Computed values

crystal & symmetry & case & functional & remark & result \\
\hline
HfSnSe2Te2 & Pm & -3% biaxial strain in the (001) plane, other dimensions held & rev-vdW-DF2 & - & average DOS within approximately ±0.4 eV of the Fermi level 0.333 states/eV per atom; strain energy per atom 18.08 meV/atom; average in-plane stress (tensile positive) -3.432 GPa \\
Sc₂GeTe & P3̄m1, no. 164 & - & r2SCAN & - & average DOS within approximately ±0.4 eV of the Fermi level 0.620 states/eV per atom; E − E(P63/mmc ordering) 163.4 meV/atom \\
ordered Sn₁.₅Si₁.₅C₄ & R3m, no. 160 & - & r2SCAN & - & average DOS within approximately ±0.4 eV of the Fermi level 0.035 states/eV per atom \\
MnPd₅ & Amm2, no. 38 & - & r2SCAN & - & average DOS within approximately ±0.4 eV of the Fermi level 1.197 states/eV per atom; max. atomic spin moment ms 4.313 Bohr magnetons \\
Sc₂MnPt₉ & P4/mmm, no. 123 & - & r²SCAN+rVV10 & - & average DOS within approximately ±0.4 eV of the Fermi level 0.679 states/eV per atom; degree of spin polarisation around EF 9.31 %; max. atomic spin moment ms 4.208 Bohr magnetons \\
Ba₅ZnCd₅ & Amm2, no. 38 & +2% biaxial strain in the (001) plane, other dimensions held & r²SCAN+SOC & - & average DOS within approximately ±0.4 eV of the Fermi level 0.881 states/eV per atom \\
Sn₂Pt₃S₄Se₆ & P3m1, no. 156 & - & r²SCAN+D3(BJ) & - & average DOS within approximately ±0.4 eV of the Fermi level 0.153 states/eV per atom \\
LaWO₄ & I4₁/a, no. 88 & - & r2SCAN & doubtful: the average over energy may be far from the value at the Fermi level itself, and can even change the other way & average DOS within approximately ±0.4 eV of the Fermi level 0.483 states/eV per atom \\
MoCo₅Pt₆ & Immm, no. 71 & at 4 GPa & PBEsol & - & average DOS within approximately ±0.4 eV of the Fermi level 1.133 states/eV per atom; degree of spin polarisation around EF -51.59 %; max. atomic spin moment ms 1.825 Bohr magnetons \\
TaSn₂PtS₈ & P3m1, no. 156 & on the lattice of TaSn2PtSe8 & BEEF-vdW & - & average DOS within approximately ±0.4 eV of the Fermi level 0.243 states/eV per atom \\
Sr₂TiRuO₆ & P4/mmm, no. 123 & P4/mmm order with 67% unlike pairs & mBEEF & - & average DOS within approximately ±0.4 eV of the Fermi level 0.372 states/eV per atom \\
VCoSi & Pnma, no. 62 & +1.8% shear strain between [100] and [010] & r2SCAN & - & average DOS within approximately ±0.4 eV of the Fermi level 0.623 states/eV per atom; strain energy per atom 2.036 meV/atom; τ 3.069 GPa \\
Fe5Sn2Si & Cmmm & - & HSE06 & not the ground state & average DOS within approximately ±0.4 eV of the Fermi level 0.367 states/eV per atom; degree of spin polarisation around EF -32.14 %; max. atomic spin moment ms 3.055 Bohr magnetons \\
NbS2 & P-6m2 & +4.5% shear strain between [11-20] and [1-100] & mBEEF & - & average DOS within approximately ±0.4 eV of the Fermi level 0.678 states/eV per atom \\
La₂YMn₄Sn₄ & Immm, no. 71 & - & v2-sregTM & not the ground state & average DOS within approximately ±0.4 eV of the Fermi level 0.886 states/eV per atom; degree of spin polarisation around EF -60.20 %; max. atomic spin moment ms 3.731 Bohr magnetons \\
Sr₂PtAuGa₁₂ & I4/mmm, no. 139 & +2% biaxial strain in the (100) plane & r²SCAN+SOC & - & average DOS within approximately ±0.4 eV of the Fermi level 0.276 states/eV per atom \\
Ni₅PdIn₉ & P31m, no. 157 & - & PBEsol & - & average DOS within approximately ±0.4 eV of the Fermi level 0.333 states/eV per atom; shear modulus (VRH average) 50.55 GPa; polycrystalline Young's modulus (Hill) 131.6 GPa; elastic stiffness c11 168.7 GPa; elastic stiffness c12 90.08 GPa; elastic stiffness c13 64.81 GPa \\
NaGe₆ & Cmcm, no. 63 & - & r2SCAN & - & average DOS within approximately ±0.4 eV of the Fermi level 0.277 states/eV per atom \\
ZrPt2In & Pm-3m & - & PBEsol & - & average DOS within approximately ±0.4 eV of the Fermi level 0.437 states/eV per atom; maximum phonon frequency at Γ (simulation cell) 239.1 cm⁻¹ \\
CaGaPb & P6₃/mmc, no. 194 & - & rMS-RPBEl & - & average DOS within approximately ±0.4 eV of the Fermi level 0.201 states/eV per atom \\
Fe₂Ni₉Sn & P4/mmm, no. 123 & - & HSE06 & - & average DOS within approximately ±0.4 eV of the Fermi level 0.263 states/eV per atom; degree of spin polarisation around EF -2.68 %; max. atomic spin moment ms 3.524 Bohr magnetons \\
Co3GeTe4 & I-42m & no spin & optPBE-vdW & - & average DOS within approximately ±0.4 eV of the Fermi level 1.098 states/eV per atom \\
ordered InSb₀.₅As₀.₅ & P6̄m2, no. 187 & at 4 GPa & PBEsol & - & average DOS within approximately ±0.4 eV of the Fermi level 0.422 states/eV per atom \\
Sr₄Sc₂C & I4₁/amd, no. 141 & at 4.5 GPa & PBEsol & - & average DOS within approximately ±0.4 eV of the Fermi level 1.854 states/eV per atom \\
Pd2AuCuSn4 & P-31m & - & r2SCAN & - & average DOS within approximately ±0.4 eV of the Fermi level 0.351 states/eV per atom; E − E(P3̄m1 ordering) 10.23 meV/atom \\
Ag₈In₃Sn & R3m, no. 160 & +3% uniaxial strain along [0001], other dimensions held & HSE06 & - & average DOS within approximately ±0.4 eV of the Fermi level 0.317 states/eV per atom; strain energy per atom 5.459 meV/atom; uniaxial normal stress (compression negative) 2.838 GPa \\
TiMo₃Se₆Te₂ & Imm2, no. 44 & at 8 GPa & r²SCAN+rVV10 & - & average DOS within approximately ±0.4 eV of the Fermi level 0.361 states/eV per atom \\
BaPdSn₂ & Pnma, no. 62 & - & AM05 & - & average DOS within approximately ±0.4 eV of the Fermi level 0.436 states/eV per atom \\
Ag₉InSn₂ & P6̄m2, no. 187 & +3% biaxial strain in the (0001) plane & WC & - & average DOS within approximately ±0.4 eV of the Fermi level 0.321 states/eV per atom \\
Co₆Pd₂Sn₃Sb & Pmm2, no. 25 & - & HSE06 & - & average DOS within approximately ±0.4 eV of the Fermi level 0.265 states/eV per atom; degree of spin polarisation around EF -9.25 %; max. atomic spin moment ms 1.904 Bohr magnetons \\
Fe₅Co₂Ni₅ & C2/m, no. 12 & +3.38% shear strain between [010] and [001] & PBEsol & - & average DOS within approximately ±0.4 eV of the Fermi level 0.982 states/eV per atom; degree of spin polarisation around EF -43.20 %; max. atomic spin moment ms 2.662 Bohr magnetons; strain energy per atom 5.187 meV/atom; τ 4.569 GPa \\
Ni₂Pd₄Cu₃In₃ & P3m1, no. 156 & at 3 GPa & r2SCAN & doubtful: the average over energy may be far from the value at the Fermi level itself, and can even change the other way & average DOS within approximately ±0.4 eV of the Fermi level 0.505 states/eV per atom \\